DFT results

| Crystal | Symmetry | Case | Theory | Remark | Result |
|---|---|---|---|---|---|
| α-Al2O3 | R-3c | F on O's site next to N on O's site | HSE | F_O–N_O(+4) may not be converged; the host may rearrange around F_O–N_O(+4) | (4+/3+) thermodynamic transition level above the valence band edge 0.59 eV; (4+/3+) thermodynamic transition level below the conduction band edge 7.52 eV |
| beta-Ga2O3 | C2/m | Be on Ga's site next to Ge on Ga's site | PBE0 | - | E_bind for Be_Ga⁰ + Ge_Ga⁺ → (Be_Ga-Ge_Ga)⁺ (isolated defects minus complex) 0.09 eV; E_bind for Be_Ga⁻ + Ge_Ga⁺ → (Be_Ga-Ge_Ga)⁰ (isolated defects minus complex) 0.44 eV |